Compound  Case  Theory  Remark  Result
a-InGaZnO (In:Ga:Zn = 1:3:2)  In atom (bonded to 6 O; 2.98 Å from the defect) at an O vacancy holding two H (charge +2; as one H on metal and a hydroxyl; the missing O was bonded to 2 Ga and 1 Zn; nearest metals Ga at 1.9 Å, Ga at 2.0 Å, Zn at 2.9 Å, Ga at 3.3 Å and Ga at 3.3 Å)  HSE06 on r2SCAN geometries  such values missed their lab check, which had only other elements; a learned potential made the glass  ¹¹⁵In nuclear quadrupole coupling constant (C_Q) 321 MHz
amorphous InGaZnO4  In atom (bonded to 6 O; 3.83 Å from the defect) at an O vacancy holding one H (charge +1; as H on metal; the missing O was bonded to 1 In, 1 Ga and 2 Zn; nearest metals Ga at 2.0 Å, Zn at 2.2 Å, Zn at 2.4 Å, In at 3.0 Å and Ga at 3.1 Å)  HSE06 on r2SCAN geometries  such values missed their lab check, which had only other elements; a learned potential made the glass  ¹¹⁵In nuclear quadrupole coupling constant (C_Q) 169 MHz
amorphous oxide of In and Zn in the atomic ratio 1:1  In atom (bonded to 5 O; to 6 O without the defect; 2.46 Å from the defect) at an O vacancy holding one H (charge -1; as H on metal; the missing O was bonded to 3 In and 1 Zn; nearest metals In at 1.7 Å, In at 2.3 Å, In at 2.5 Å, In at 2.5 Å and Zn at 3.5 Å)  r2SCAN  such values missed their lab check, which had only other elements; a learned potential made the glass; it may ionize in a larger cell; metals trap two of the electrons, and in HSE06 such forms are almost never as stable as charge +1  ¹¹⁵In nuclear quadrupole coupling constant (C_Q) -163 MHz; electric field gradient asymmetry parameter 0.54
a-InGaZnO (In:Ga:Zn = 4:1:1)  In atom (bonded to 5 O; 2.63 Å from the defect) at interstitial H (charge +1; as a hydroxyl; nearest metals Zn at 2.5 Å, In at 2.6 Å, Ga at 2.6 Å, In at 2.7 Å and In at 3.0 Å)  r2SCAN  such values missed their lab check, which had only other elements; a learned potential made the glass  ¹¹⁵In nuclear quadrupole coupling constant (C_Q) 193 MHz; electric field gradient asymmetry parameter 0.31
amorphous oxide of In and Ga in the atomic ratio 3:1  In atom (bonded to 6 O; 3.01 Å from the defect) at an O vacancy holding one H (charge -1; as H on metal; the missing O was bonded to 4 In; nearest metals Ga at 1.6 Å, In at 2.2 Å, In at 2.3 Å, In at 2.6 Å and In at 3.7 Å)  LAK on r2SCAN geometries  such values missed their lab check, which had only other elements; a learned potential made the glass; it may ionize in a larger cell; metals trap two of the electrons, and in HSE06 such forms are almost never as stable as charge +1  ¹¹⁵In nuclear quadrupole coupling constant (C_Q) 219 MHz
amorphous oxide of In and Ga in the atomic ratio 1:1  In atom (bonded to 5 O at 2.09 to 2.17 Å), defect-free, quenched sample 1  r2SCAN with semicore states  such values missed their lab check, which had only other elements; a learned potential made the glass  ¹¹⁵In nuclear quadrupole coupling constant (C_Q) 300 MHz
a-InGaZnO (In:Ga:Zn = 10:1:1)  In atom (bonded to 5 O at 2.08 to 2.20 Å), defect-free, quenched sample 3  LAK on r2SCAN geometries  such values missed their lab check, which had only other elements; a learned potential made the glass  ¹¹⁵In nuclear quadrupole coupling constant (C_Q) 288 MHz
a-InGaZnO (In:Ga:Zn = 1:2:1)  In atom (neighbours O at 2.13, 2.14, 2.18, 2.21, 2.21 and 2.46 Å; nearest metal Zn at 3.22 Å; 2.63 Å from the defect) at interstitial H (charge +1; as a hydroxyl; nearest metals Zn at 2.4 Å, In at 2.6 Å, In at 2.6 Å, Ga at 2.9 Å and Ga at 3.0 Å)  HSE06 on r2SCAN geometries  such values missed their lab check, which had only other elements; a learned potential made the glass  ¹¹⁵In nuclear quadrupole coupling constant (C_Q) 154 MHz; electric field gradient asymmetry parameter 0.43
a-InGaZnO (In:Ga:Zn = 2:1:1)  In atom (bonded to 5 O; 2.76 Å from the defect) at an O vacancy holding two H (charge +2; as one H on metal and a hydroxyl; the missing O was bonded to 3 In; nearest metals In at 1.9 Å, In at 2.1 Å, In at 2.3 Å, In at 3.1 Å and Ga at 3.3 Å)  HSE06 on r2SCAN geometries  such values missed their lab check, which had only other elements; a learned potential made the glass  ¹¹⁵In nuclear quadrupole coupling constant (C_Q) -220 MHz
a-InGaZnO (In:Ga:Zn = 5:1:6)  In atom (bonded to 6 O; 3.72 Å from the defect) at an O vacancy holding one H (charge -1; as H on metal; the missing O was bonded to 4 In; nearest metals In at 1.7 Å, In at 2.2 Å, In at 2.3 Å, In at 2.6 Å and In at 3.7 Å)  r2SCAN  such values missed their lab check, which had only other elements; a learned potential made the glass; it may ionize in a larger cell; metals trap two of the electrons, and in HSE06 such forms are almost never as stable as charge +1; the sign means little, as η is near 1  ¹¹⁵In nuclear quadrupole coupling constant (C_Q) -181 MHz; electric field gradient asymmetry parameter 0.99
amorphous In-Ga-Zn oxide (In:Ga:Zn = 2:2:1)  In atom (bonded to 6 O at 2.07 to 2.44 Å), defect-free, quenched sample 2  r2SCAN with semicore states  such values missed their lab check, which had only other elements; a learned potential made the glass  ¹¹⁵In nuclear quadrupole coupling constant (C_Q) 236 MHz
a-InGaZnO (In:Ga:Zn = 4:2:3)  In atom (bonded to 5 O at 2.02 to 2.23 Å), defect-free, quenched sample 5  HSE06 on r2SCAN geometries  such values missed their lab check, which had only other elements; a learned potential made the glass  ¹¹⁵In nuclear quadrupole coupling constant (C_Q) -254 MHz